Calculated properties

At the r2SCAN level, interstitial Li in α-quartz SiO2 [P3221] (remark: this charge state isn't settled) shows a distance from the Li atom to its nearest neighbour, O (charge 0) of 1.85 Å.
According to HSE06, interstitial Li in cubic dysprosium sesquioxide has a distance from the Li atom to its nearest neighbour, O (charge +1) of 1.83 Å and a distance from the Li atom to its nearest neighbour, O (charge 0) of 1.81 Å.
At the DD-RSH-CAM level, Li on the Mg site in magnesium aluminium oxide spinel [Fd-3m] shows a distance from the Li atom to its nearest neighbour, O (charge +1) of 1.82 Å, a displacement of the Li atom from the lattice site (charge +1) of 0.37 Å, a distance from the Li atom to its nearest neighbour, O (charge 0) of 1.88 Å, a displacement of the Li atom from the lattice site (charge 0) of 0.34 Å, a distance from the Li atom to its nearest neighbour, O (charge -1) of 1.97 Å and a displacement of the Li atom from the lattice site (charge -1) of 0.00 Å.
At the DD-RSH-CAM level, interstitial Li in t-hafnium(IV) oxide (remark: this charge state isn't settled) shows a distance from the Li atom to its nearest neighbour, O (charge -1) of 1.78 Å.
At the DD-RSH-CAM level, Li on the Zr site in ferroelectric orthorhombic zirconium(IV) oxide shows a distance from the Li atom to its nearest neighbour, O (charge +1) of 1.95 Å, a displacement of the Li atom from the lattice site (charge +1) of 0.52 Å, a distance from the Li atom to its nearest neighbour, O (charge 0) of 1.87 Å, a displacement of the Li atom from the lattice site (charge 0) of 0.55 Å, a distance from the Li atom to its nearest neighbour, O (charge -1) of 1.95 Å and a displacement of the Li atom from the lattice site (charge -1) of 0.34 Å.